{"formula": "Ir2CuNiAl4", "sg": "C222", "xc": "r2SCAN meta-GGA", "minimum optical phonon frequency ω_min at the Γ point (imaginary modes negative) [cm^-1]": 98.32}
{"formula": "InGaS3", "sg": "Cmc21", "case": "-2% uniaxial strain along [100]", "xc": "r2SCAN+D3(BJ)-ATM", "atomic volume [Å^3/atom]": 22}
{"formula": "Zr2Pt3In2", "sg": "R-3m, rhombohedral", "xc": "SevenNet-l3i5 (machine-learned potential)", "atomic volume [Å^3/atom]": 21}
{"formula": "In5NAs3Sb", "sg": "R3m, rhombohedral", "xc": "HSE06 hybrid DFT", "atomic volume [Å^3/atom]": 27}
{"formula": "AlP", "sg": "P42/mnm, tetragonal", "case": "(100)-plane biaxial strain: -3%", "xc": "evGW@r2SCAN", "computed E_gap [eV]": 2.9, "observed": "unstrained AlP (F-43m): band gap 2.43 eV"}
{"formula": "ordered PtSi0.75Ge0.25", "sg": "Pm, monoclinic", "case": "-2% axial strain in the [001] direction", "xc": "DFT (PBEsol)", "D(E) averaged from about 0.2 eV below to about 0.2 eV above E_F [states/eV per atom]": 0.230, "strain energy E_s [meV/atom]": 3.444, "uniaxial stress σ (positive in tension) [GPa]": -3.593}
{"formula": "VNO2F6", "sg": "Cmmm", "case": "at 1 GPa", "xc": "HSE06+D3(BJ)", "atomic volume [Å^3/atom]": 12}
{"formula": "SrInB2O6", "sg": "R-3, rhombohedral", "xc": "r2SCAN meta-GGA", "a-axis lattice constant [Å]": 5.005, "length of lattice vector c [Å]": 17.29, "crystallographic density D_x [g/cm³]": 4.251, "nearest-neighbor distance averaged over all atoms [Å]": 1.562}
{"formula": "ordered ZnTe0.25Se0.75", "sg": "Pm-3m, cubic", "xc": "DFT (PBEsol)", "computed E_gap [eV]": 0.0}
{"formula": "Mg3NiO4", "sg": "Pm-3m, cubic", "xc": "SCAN+rVV10", "largest local spin magnetic moment μ_spin [μ_B]": 1.560}
{"formula": "ordered Rb0.5K0.5LiSe", "sg": "P4mm, tetragonal", "xc": "MS1", "ΔE_f [eV per atom]": -1.3}
{"formula": "CuAu", "sg": "P6/mmm, hexagonal", "xc": "HSE06 hybrid DFT", "computed E_gap [eV]": 0.0}
{"formula": "W2Al", "sg": "I4/mcm, tetragonal", "xc": "SCAN+rVV10", "D(E) averaged from about 0.4 eV below to about 0.4 eV above E_F [states/eV per atom]": 0.623}
{"formula": "NaSrGaF6", "sg": "P312, trigonal", "xc": "MS-PBEl", "ΔE_f [eV per atom]": -3.0}
{"formula": "CaMg3Bi2N6", "sg": "P1, triclinic", "xc": "DFT (PBEsol)", "remark": "doubtful", "orientationally averaged electronic relative permittivity ε_r,∞": 7.660, "long-wavelength index of refraction (isotropic average)": 2.768}
{"formula": "Sc2GeSe", "sg": "R-3m, rhombohedral", "case": "sheared by +3.38% between the [0001] and [1-100] axes", "xc": "HISS", "minimum optical phonon frequency ω_min at the Γ point (imaginary modes negative) [cm^-1]": 129.9}